formula & space group & case & functional & remark & result \\
\hline
cubic ordered Zn$_{0.25}$Cd$_{0.75}$Te & Pm-3m & - & PBE+D3(BJ) & - & DOS within ~0.4 eV of E$_F$ 0.387 states/eV per atom \\
L12 HfRh$_3$ & - & point defect Zr$_\text{Hf}$, 1 out of 8 & GGA-PBE & - & DOS within ~0.4 eV of E$_F$ 0.907 states/eV per atom \\
hexagonal WTiSe$_4$ & P-6m2 & - & rev-vdW-DF2 & - & DOS within ~0.4 eV of E$_F$ 0.310 states/eV per atom \\
orthorhombic Pd$_3$PtSiGe$_3$ & Imm2 & - & r²SCAN & - & DOS within ~0.4 eV of E$_F$ 0.224 states/eV per atom; formation energy referenced to the I4mm phases of Pd$_4$SiGe$_3$ and Pt$_4$SiGe$_3$ -3.563 meV per atom \\
TaSnSe4 & P-3m1 & neutral Sn-on-Se antisite (next to 3 Ta), 24-atom cell & PBE+D3(BJ) & - & DOS within ~0.4 eV of E$_F$ 0.422 states/eV per atom \\
fluorite-type PtIn$_2$ & - & point defect Sn$_\text{In}$, 1 out of 16 & GGA-PBEsol & - & DOS within ~0.4 eV of E$_F$ 0.415 states/eV per atom \\
hexagonal NbW$_2$MoS$_8$ & P-6m2 & point defect S$_\text{W}^{0}$, 36-atom simulation cell & GFN1-xTB (tight binding) & doubtful: it relaxed to a cell whose proportions differ from the given one's by over 8% & DOS within ~0.4 eV of E$_F$ 0.358 states/eV per atom \\
tetragonal copper(II) oxide & P4$_2$/mmc & point defect N$_\text{O}$, 25% N doping & GGA-PBEsol & - & DOS within ~0.4 eV of E$_F$ 0.445 states/eV per atom \\
rhombohedral ordered Sn$_{0.25}$Ge$_{0.75}$ & R3m & point defect Si$_\text{Ge}$ (next to 4 Ge), +0.5% biaxial strain in the (0001) plane (cubic {111}), 1 in 21 substituted & LDA & - & DOS within ~0.4 eV of E$_F$ 0.090 states/eV per atom \\
rhombohedral LaSbRu$_2$O$_6$ & R3 & - & GGA-PBEsol & doubtful: the average over energy may be far from the value at the Fermi level itself, and can even change the other way & DOS within ~0.4 eV of E$_F$ 0.643 states/eV per atom \\
trigonal TaMoS$_3$Te & P3m1 & point defect Ta$_\text{i}^{0}$, 24-atom simulation cell & LDA & doubtful & DOS within ~0.4 eV of E$_F$ 0.275 states/eV per atom \\
MoVS3Se & P3m1 & - & vdW-DF & - & DOS within ~0.4 eV of E$_F$ 0.245 states/eV per atom; spin polarization P close to the Fermi level -18.19 %; largest atomic spin magnetic moment 0.813 μB \\
orthorhombic YNbSi$_4$ & Amm2 & - & GGA-PBEsol & - & DOS within ~0.4 eV of E$_F$ 0.278 states/eV per atom \\
cubic niobium mononitride & Fm-3m & - & GGA-PBE & - & DOS within ~0.4 eV of E$_F$ 0.445 states/eV per atom \\
trigonal TiMoS$_3$Se & P3m1 & - & r²SCAN+D3(BJ) & doubtful & DOS within ~0.4 eV of E$_F$ 0.231 states/eV per atom \\
monoclinic ordered Zr$_{0.5}$Ti$_{0.5}$Si$_2$ & P2$_1$/m & point defect Hf$_\text{Zr}$, 1 out of 4 & GGA-PBEsol & - & DOS within ~0.4 eV of E$_F$ 0.272 states/eV per atom \\
hexagonal ZrMoS$_4$ & P-6m2 & point defect Mo$_\text{Zr}^{0}$, 54-atom simulation cell & LDA & - & DOS within ~0.4 eV of E$_F$ 0.256 states/eV per atom \\
rhombohedral In$_5$Sn & R32 & point defect O$_\text{i}^{0}$, (0001)-oriented, in-plane biaxial strain of +2%, supercell size 24 atoms & r²SCAN & - & DOS within ~0.4 eV of E$_F$ 0.456 states/eV per atom \\
Mg$_2$Y Laves phase & - & - & optB88-vdW & - & DOS within ~0.4 eV of E$_F$ 1.119 states/eV per atom \\
tetragonal BaSrBi$_5$Sb & P4/mmm & - & GGA-PBE & doubtful & DOS within ~0.4 eV of E$_F$ 0.569 states/eV per atom \\
rhombohedral RuNiGe$_4$ & R-3m & - & r²SCAN & - & DOS within ~0.4 eV of E$_F$ 0.419 states/eV per atom \\
tetragonal NbW$_2$Mo$_2$ & I4mm & point defect V$_\text{Nb}^{0}$, 25-atom simulation cell & GGA-PBE & - & DOS within ~0.4 eV of E$_F$ 0.628 states/eV per atom \\
rhombohedral TiNbRu$_4$Al$_2$ & R-3m & point defect Ru$_\text{Nb}^{0}$, 32-atom simulation cell & GGA-PBE & doubtful & DOS within ~0.4 eV of E$_F$ 0.569 states/eV per atom \\
tetragonal BaSrRuO$_4$ & I4mm & - & GGA-PBEsol & - & DOS within ~0.4 eV of E$_F$ 0.480 states/eV per atom \\
monoclinic Nb$_4$TaC$_2$N$_3$ & Pm & - & LDA & - & DOS within ~0.4 eV of E$_F$ 0.454 states/eV per atom \\
trigonal MnFe$_5$ & P-3m1 & - & AM05 & - & DOS within ~0.4 eV of E$_F$ 1.146 states/eV per atom; spin polarization P close to the Fermi level 45.64 %; largest atomic spin magnetic moment 2.119 μB \\
tetragonal ScCu$_2$ & I4/mmm & point defect Ag$_\text{Cu}$, 1 out of 18 & r²SCAN & - & DOS within ~0.4 eV of E$_F$ 0.366 states/eV per atom \\
Hf5Al2C3 & R-3m & - & r²SCAN+rVV10 & - & DOS within ~0.4 eV of E$_F$ 0.265 states/eV per atom \\
trigonal SnGeSi & P3m1 & point defect Ga$_\text{Sn}$ (next to 3 Ge and 1 Si), 25% Ga doping & LAK & - & DOS within ~0.4 eV of E$_F$ 0.175 states/eV per atom \\
rock-salt scandium mononitride & - & point defect Zr$_\text{Sc}$, 1 out of 16 & GGA-PBE & - & DOS within ~0.4 eV of E$_F$ 0.072 states/eV per atom \\
trigonal TaW$_3$S$_4$Se$_4$ & P3m1 & - & LDA & - & DOS within ~0.4 eV of E$_F$ 0.191 states/eV per atom \\
orthorhombic CoNi$_2$Si$_6$ & Immm & point defect Sb$_\text{Si}$ (next to 2 Co and 2 Ni), 1 out of 24 & r²SCAN+SOC & - & DOS within ~0.4 eV of E$_F$ 0.167 states/eV per atom \\